Simulation summary

We ran LDA on Ti4PtCu [P4/mmm] and found that its electronic DOS in a window of about ±0.2 eV centered on the Fermi energy is 0.742 states/eV per atom.
When triclinic ordered LaAl0.75Ga0.25O3 [P-1] is calculated with B3LYP, the V/N is 11.4 A^3/atom.
We ran HSE06 on CsKZrF6 [P312] (-3% biaxial strain in the (10-10) plane) and found that its theoretical VBM–CBM gap is 8.91 eV.
We ran r2SCAN on rhombohedral Al2GeMgO6 [R3] and found that its static εr is 10.2.
When trigonal HfPtS6Zr [P3m1] (+1.5% biaxial strain in the (0001) plane) is calculated with HSE06+D3(BJ) (remark: without LO-TO splitting), the top zone-centre optical mode is 365 cm-1.
We ran PBE0 on trigonal CN4Ti2 [P-3m1] and found that its theoretical lowest direct bandgap is 3.333 eV.
We ran r2SCAN on tetragonal Cs2NaNbSe4 [I-42m] (remark: without LO-TO splitting) and found that its top zone-centre optical mode is 311 cm-1.
When tetragonal ordered InP0.75Sb0.25 [I-42m] is calculated with GFN1-xTB (tight binding), the arithmetic mean of the Voigt and Reuss shear moduli is 17.66 GPa, the aggregate Young's modulus Y (VRH) is 48.44 GPa, the single-crystal elastic constant C11 is 80.01 GPa, the single-crystal elastic constant C12 is 54.80 GPa, the single-crystal elastic constant C13 is 54.86 GPa and the single-crystal elastic constant C33 is 78.08 GPa.
We ran PBEsol on rhombohedral Mg3Rh4V [R-3m] and found that its enthalpy of formation is -0.46 eV per atom.
We ran r2SCAN on hexagonal Sb2Ti6Zn [P-62m] and found that its V/N is 17.9 A^3/atom.
We ran PBEsol on V4WOs [Cmmm] and found that its V/N is 13.4 A^3/atom.
We ran HSE06 on tetragonal OsSc2Zn3 [P4/mmm] (on the lattice of Mg3Sc2Os) (remark: without LO-TO splitting) and found that its top zone-centre optical mode is 282 cm-1.
When monoclinic ordered Al0.75Ga0.25Te0.5Se0.25S0.25 [Cm] is calculated with HSE06+D3(BJ), the theoretical VBM–CBM gap is 1.58 eV.
When Rb2VCl3F [Immm] is calculated with r²SCAN+D3(BJ) (remark: not the ground state), the V/N is 24.7 A^3/atom.
When trigonal Ga2LaSi2 [P-3m1] is calculated with PET-OMat-S (machine-learned potential), the V/N is 22.1 A^3/atom.
We ran PBEsol on SrBi2O6 [P-31m] (+4.5% biaxial strain in the (10-10) plane) and found that its theoretical VBM–CBM gap is 1.22 eV. Experimentally, unstrained SrBi2O6 (P-31m) has an optical gap of 2.0 eV (diffuse reflectance).